formula & space group & functional & remark & Sharvin conductance per unit area through the (0001) plane [×10¹⁵ S/m²] & Sharvin conductance per unit area through the (10$\bar{1}$0) plane [×10¹⁵ S/m²] & Sharvin conductance per unit area through the (11$\bar{2}$0) plane [×10¹⁵ S/m²] & Sharvin conductance per unit area through the (10$\bar{1}$1) plane [×10¹⁵ S/m²] & ⟨G/A⟩ in the ballistic limit, averaged over all plane normals [×10¹⁵ S/m²] \\
\hline
Ti2AlN & P63/mmc & r2SCAN & not checked against measurements & 0.477 & 0.524 & 0.526 & 0.538 & 0.544 \\